{"compound": "RbIF6", "space_group": "R-3", "method": "r2SCAN meta-GGA", "volume [Å³/atom]": 16.9}
{"compound": "GaMg3La4", "space_group": "R-3m", "system": "at 3 GPa", "method": "DFT (PBEsol)", "volume [Å³/atom]": 26.7}
{"compound": "Ru2CaSiP", "space_group": "I4mm", "method": "PET-OMat-S (machine-learned potential)", "volume [Å³/atom]": 16.6}
{"compound": "Al2Ru5Nb2Ti", "space_group": "P4/mmm", "method": "SOGGA", "volume [Å³/atom]": 14.2}